First-principles data

At the r2SCAN level, Ti<sub>3</sub>WC<sub>2</sub>As<sub>2</sub> [No. 156] shows a density of states within about 0.2 eV of the Fermi energy of 0.218 states/eV per atom.

At the r2SCAN level, K<sub>2</sub>Li<sub>2</sub>SnTe<sub>4</sub> [No. 21] shows a computed lowest direct bandgap of 1.361 eV.

At the LDA level, Al<sub>3</sub>P<sub>2</sub>Sb [No. 119] (biaxially strained by +1% in the (001) plane) shows a computed band-gap energy of 0.94 eV.

At the HISS+SOC level, BaHfV<sub>2</sub>O<sub>8</sub> [No. 164] shows a lowest optical phonon frequency at Γ (imaginary shown as negative) of 18.72 1/cm.

At the PBEsol level, TiNb2N3 [P63/mmc] (remark: without LO-TO splitting) shows an ω<sub>max</sub>(Γ) of 678 1/cm.

According to LDA, SiSn [Amm2] (remark: without LO-TO splitting) has an ω<sub>max</sub>(Γ) of 401 1/cm.

At the r2SCAN level, TlInCd<sub>2</sub>F<sub>4</sub>Cl<sub>2</sub> [No. 107] (under an applied pressure of 4 GPa) shows a mean atomic volume of 19.6 Å³ per atom.

According to r2SCAN, MgSc2Cd [Fm-3m] has a theoretical density of 4.210 g/cm3, a mean nearest-neighbour (NN) spacing of 3.073 Å, a lattice parameter a of 7.097 Å and an average distance from the Cd site to its 8 nearest neighbors of 3.073 Å.

At the r²SCAN+D3(BJ) level, TaNb<sub>3</sub>Se<sub>8</sub> [No. 166] shows a theoretical density of 6.739 g/cm3, a mean nearest-neighbour (NN) spacing of 2.592 Å, a lattice parameter a of 6.959 Å, a cell parameter along the c axis of 19.24 Å, a mean bond length at the Ta site for 6-fold coordination of 2.587 Å and a mean bond length at the Nb site for 6-fold coordination of 2.600 Å.

At the PBEsol level, KAuBr2 [P63/mmc] (remark: without LO-TO splitting) shows an ω<sub>max</sub>(Γ) of 259 1/cm.

According to HSE06, La<sub>6</sub>Al<sub>2</sub>O [No. 225] (+0.75% uniaxial deformation along [110]) (remark: without LO-TO splitting) has an ω<sub>max</sub>(Γ) of 304 1/cm.

At the HSE06 level, Mg<sub>4</sub>S<sub>2</sub>SeTe [No. 38] shows a ΔH<sub>f</sub> of -1.36 eV per atom.

According to HSE06, BaCa<sub>2</sub>Br<sub>6</sub> [No. 162] (under uniaxial strain of +2.4% in the [0001] direction, other dimensions fixed) has a computed band-gap energy of 5.87 eV.

According to TM, Zr2S2SeTe [P3m1] has a density of states within about 0.2 eV of the Fermi energy of 0.214 states/eV per atom.

According to PBEsol, TiHfAu [No. 164] (remark: doubtful) has a bulk resistivity at room temperature of 100.3 μΩ-cm.

At the MACE-MPA-0 (machine-learned potential) level, K<sub>2</sub>MgSnS<sub>4</sub> [No. 121] shows a compression modulus of 26 GPa.

At the optB88-vdW level, CrFe<sub>2</sub>Pd<sub>2</sub> [No. 139] (under an applied pressure of 4.5 GPa) (remark: doubtful) shows a density of states within about 0.2 eV of the Fermi energy of 1.164 states/eV per atom, a spin polarisation near the Fermi level of -11.68 % and a largest local magnetic moment (spin contribution) of 2.097 μ_B.

According to PBEsol0+SOC, Zn<sub>2</sub>SnGeN<sub>4</sub> [No. 82] (+1% uniaxial deformation along [001]) has a computed lowest direct bandgap of 2.593 eV.

According to r2SCAN, SrSn [No. 63] has a total EPC strength λ of 0.241 and an electron mean free path λ (300 K) of 10.08 nm.

At the r2SCAN level, TiMoSSe<sub>3</sub> [No. 156] (biaxially strained by +0.8% in the (0001) plane) shows a density of states within about 0.2 eV of the Fermi energy of 0.326 states/eV per atom.

At the rev-vdW-DF2 level, Bi3SbO4F4 [Cm] shows a computed lowest direct bandgap of 2.930 eV.

According to PBEsol, NaYAs<sub>2</sub>O<sub>7</sub> [No. 5] (remark: without LO-TO splitting) has an ω<sub>max</sub>(Γ) of 884 1/cm.

At the MACE-MPA-0 (machine-learned potential) level, Fe4Ni5 [I4/mmm] shows a mean atomic volume of 11.4 Å³ per atom.

According to TM, ScRhAu4 [C2/m] has a mean atomic volume of 16.7 Å³ per atom.